crystal	symmetry	system	method	remark	result
adsorbate layer of CN on NbSi2(10-12) with Si termination	-	1.53 nm² cell	RPBE//rev-vdW-DF2	not checked against measurements; the surface itself rearranges; at best metastable in rev-vdW-DF2; may be far too high, as forms that rebuild the surface were set aside	average formation energy ΔE_form per adsorbed species at 13.0 adsorbates/nm², with gaseous CH4, NH3 and H2 as references 3.18 eV
SiClI3* → SiClI2* + I* on Co/Si-terminated CoSi(100)	-	-	rev-vdW-DF2	-	d(Si–I) at the transition state for the bond being cleaved 3.52 Å; absolute value of the transition-state imaginary frequency, frozen slab 22 cm⁻¹; q_Bader(ads) at the TS -0.44 e; ZPVE correction to the forward barrier height 0.00 eV
Si40C44H60 model of a-SiC:H at 42 at% H	-	reaction Si-Si + HF → Si-F + H-Si of one molecule with one Si-Si bond, at one 2.21 Å bond picked as typical, with the attacked Si bonded to 1 H, 2 C and 1 Si, and the leaving Si to 3 C and 1 Si at angles of 88°, 100° and 115° to the bond	transition-state theory on r2SCAN+rVV10	not checked against measurements; the glass is a bond-switching model; other bonds change too; the attacked bond doesn't fully break; no tunnelling or back reaction	log₁₀(k_0/s⁻¹) at 900 °C, with the zero-point term absorbed into the prefactor k_0 12.9
O interstitial in low-density amorphous InGaZnO4 (5.53 g/cm³)	-	at a site where it rests at charge 0 as a peroxide ion, with O bonded to Ga at 1.87 Å, Zn at 1.95 Å, and O bonded to Zn at 1.96 Å, Zn at 2.19 Å	HSE06 (relaxed in HSE06)	a learned potential made the glass; not checked against measurements, and a related check on crystals missed; the RPA puts such levels lower in energy; one site in one model; includes a lasting rearrangement of the glass; the glass itself moved as HSE06 relaxed it	(0/2-) defect level below the bottom of the conduction band 1.09 eV
Al2O3 (amorphous, bare surface)	-	surface Al atom (bonded to 4 O, and to O of the adsorbate; 2.4 Å below the adsorbate-free surface's top heavy atom) beside intact adsorbed H2O, coverage 0.90 per nm²	r2SCAN ΔSCF on r2SCAN+rVV10 geometries	one small patch, and a learned potential made the glass; its calibration, in a metal, may not carry over; at best metastable, as a reacted form is lower	E_B(Al 2p3/2) (adsorbate-free surface E_vac = 0, calibrated to one experimental line) 80.39 eV
an isolated pair of neutral Co and I atoms	-	lowest electronic state found	scalar-relativistic r2SCAN	-	energy gap between the two lowest electronic configurations found at 0.35 Å 0.94 eV; energy gap between the two lowest electronic configurations found at 0.4 Å 0.75 eV; energy gap between the two lowest electronic configurations found at 1.2 Å 0.11 eV; energy gap between the two lowest electronic configurations found at 1.3 Å 0.74 eV; energy gap between the two lowest electronic configurations found at 1.4 Å 0.45 eV; energy gap between the two lowest electronic configurations found at 1.5 Å 0.14 eV
decomposition Al(CH3)3Br* → Al(CH3)3* + Br* over Al-terminated γ-TiAl(110)	-	-	harmonic transition-state theory on optB88-vdW//rev-vdW-DF2	the same calculation in rev-vdW-DF2 missed its lab check on barriers; only an estimate, as no saddle converged	log10 k_fwd (s⁻¹) at 200 °C 9.2; log10 k_fwd (s⁻¹) at 300 °C 9.9; log10 k_fwd (s⁻¹) at 400 °C 10.4; lg(k_rev/s⁻¹) at 300 °C, site-normalised, unit coverages 9.1
a-HfO2/a-Al2O3 interface with a nearby oxygen vacancy	-	1.9 Å into the amorphous Al2O3 from interface 1, total charge 0, reaction: the O vacancy + H2 → 2 H on its cations	hybrid DFT (HSE06)	one path at one site in one model; not checked against measurements	energy of the initial state with respect to the neutral site plus free H2 -0.05 eV; ΔE_TS vs. neutral site + H2(g) 0.86 eV; E_FS relative to neutral site + H2(g) -1.18 eV
LuPdAl	#189	-	DFT (r2SCAN)	not checked against measurements; the lattice has imaginary phonons at 295 K in one or more functionals	A_FS (sum of spin-up and spin-down) 24.7 Å⁻²; average carrier speed at the Fermi level 5.72 ×10⁵ m/s; Fermi-level DOS per atom 0.562 states/(eV atom)
gaseous Ir(N2)⁻	-	singlet, anion of: (dinitrogen)iridium	r2SCAN-D4//ωB97X-D3(BJ)	a ground state's spin is unsure	singlet–triplet electronic energy gap (E_T − E_S) 0.23 eV
HfO2	-	recoiling O atom, monoclinic baddeleyite structure, axes a < b < c, β = 99°, bonded to 3 Hf, 192-atom cell at 0 K, kicked along [-1 -0.35 0.36], 68° from pointing at a bonded neighbour, on a line that passes 0.8 Å from the Hf atom 3.5 Å ahead	r2SCAN molecular dynamics	this method missed its lab check in oxides; from the kinematics of one head-on collision with a free atom	minimum incident H ion energy to transfer the threshold displacement energy (any surviving defect) 153 eV; minimum incident He ion energy to transfer the threshold displacement energy (any surviving defect) 53.4 eV; minimum incident B ion energy to transfer the threshold displacement energy (any surviving defect) 35.5 eV; minimum incident F ion energy to transfer the threshold displacement energy (any surviving defect) 34.5 eV; minimum incident Ar ion energy to transfer the threshold displacement energy (any surviving defect) 41.9 eV; minimum incident As ion energy to transfer the threshold displacement energy (any surviving defect) 59.0 eV
gaseous BBr3(PMe3)	-	-	PBE0-D3(BJ)	-	molecular dipole moment 7.13 D; orbital energy of the HOMO -7.22 eV; calculated E_LUMO − E_HOMO 6.61 eV; zero-point vibrational correction 318.2 kJ/mol; standard molar entropy at 298 K 469 J/(mol K); harmonic frequency of the strongest IR band 649 cm⁻¹
an isolated pair of neutral Ni and Pd atoms	-	lowest electronic state found, head-on collision, by centre-of-mass energy	scalar-relativistic ωB97M-V	not checked against measurements	minimum internuclear distance at a collision energy of 1000 eV 0.607 Å; minimum internuclear distance at a collision energy of 3000 eV 0.4355 Å
Hf2Be17	#166	r2SCAN structure	r2SCAN+SOC	-	resistivity–mean free path product for transport along a, constant-λ approximation 18.3 ×10⁻¹⁶ Ω m²; ρλ along the c axis at constant λ 18.7 ×10⁻¹⁶ Ω m²; ρ_0λ from the directionally averaged conductivity in the constant-mean-free-path approximation 18.4 ×10⁻¹⁶ Ω m²
AlN(10-10), with one NH2 on each top Al and one H on each top N, after adsorbing 8.6 HF per nm²	-	removal of one surface atom as NH3(g), 0.93 nm² cell	RPBE//r2SCAN+rVV10	not checked against measurements; a rebuilt layer, which a real surface needn't reach; an upper bound	lowest-energy removal cost among the sites examined, any ligands taken off the surface 0.57 eV
CoSi2	#225	fluorite-type structure, in compression along [111], other stresses relaxed	DFT (r2SCAN)	-	frequency of the softest non-translational phonon mode in a small supercell under 4% compressive strain (negative values denote imaginary modes) 2.67 THz; frequency of the softest non-translational phonon mode in a small supercell under 6% compressive strain (negative values denote imaginary modes) 1.30 THz
amorphous SiO2 with 4.1 OH per nm²	-	reaction O-[C2H6ClSi]* + MoO2Cl2 → O-MoOCl2(O[C2H6ClSi])* at a full inhibitor layer of dichlorodimethylsilane (bound by SiMe2Cl2 + H* → SiC2H6Cl* + HCl; 2.8 per nm²), less one molecule per cell,, 1.45 nm² cell	optB88-vdW//r2SCAN+rVV10	not checked against measurements; one patch of a glass that a learned potential made; the slab has a lower form	E(adsorbed products) − E(separated reactants) -0.54 eV
Σ33 (441)[1-10] symmetric tilt grain boundary in rock-salt MgO	-	-	DFT (PBEsol)	not checked against measurements	work of separation per unit area 1.91 J/m²
gas-phase dissociative ionization e⁻ + Zr(NH2)3(NMe2) → Zr(NH2)2(NMe2) + NH2⁺ + 2 e⁻	-	-	B2GP-PLYP-D3(BJ)//ωB97X-D3(BJ)	not checked against measurements	E_th (thermochemical, 0 K) 15.32 eV
the aqueous reaction HF + Ga(OH)2(PH2)(H2O) → PH3 + GaF(OH)2(H2O)	-	undissociated molecules at 1 mol/L in pure water, no explicit solvent	ωB97M-V/SMD//B3LYP-D4	checked against only a few measurements; the continuum hydrates HF too weakly	reaction Gibbs energy Δ_rG at 25 °C -60.4 kJ/mol; electronic energy of reaction -50.4 kJ/mol
NH2* + O* → NH* + OH* on Si-terminated NiSi2(111)	-	-	harmonic transition-state theory on rev-vdW-DF2	this method missed its lab check on barriers	common logarithm of the rate constant of the forward reaction in s⁻¹ per site, at 200 °C and unit coverages 9.7; common logarithm of the rate constant of the forward reaction in s⁻¹ per site, at 300 °C and unit coverages 9.9; common logarithm of the rate constant of the forward reaction in s⁻¹ per site, at 400 °C and unit coverages 10.1; lg(k_rev/s⁻¹) at 300 °C, site-normalised, unit coverages 11.5
lone aluminum adatom at a B step on Al(111) whose edge has silicon in every second site	-	-	transition-state theory on PBEsol with r2SCAN+rVV10's prefactor	the same calculation in r2SCAN+rVV10 missed its lab check on barriers; the added element's arrangement is assumed; the prefactor is assumed, and may be tenfold off; only a scale, as the barrier is under 3 kT	single-path rate of adatom descent at the step via atomic exchange at 25 °C 6.3e+11 s⁻¹; single-path rate of adatom descent at the step via atomic exchange at 100 °C 9.1e+11 s⁻¹; single-path rate of adatom descent at the step via atomic exchange at 250 °C 1.4e+12 s⁻¹; single-path rate of adatom descent at the step via atomic exchange at 400 °C 1.8e+12 s⁻¹
gaseous IrCp(PF3)	-	name: (cyclopentadienyl)(trifluorophosphine)iridium	r2SCAN-D4//ωB97X-D3(BJ)	not checked against measurements	anion VDE 2.06 eV
gas-phase reaction Mo(OiPr)4 → Mo(OiPr)3 + OiPr	-	-	PBE0-D3(BJ)	a ground state's spin is unsure	Mo-O internuclear distance to the outgoing ligand in the undissociated reactant 1.925 Å; sum of Wiberg-Mayer bond orders to the leaving ligand 0.88; relaxed force constant of the dissociating bond 321 N/m; Bader charge of the leaving ligand in the reactant -0.56 e; electronic dissociation energy to unrelaxed fragments 348 kJ/mol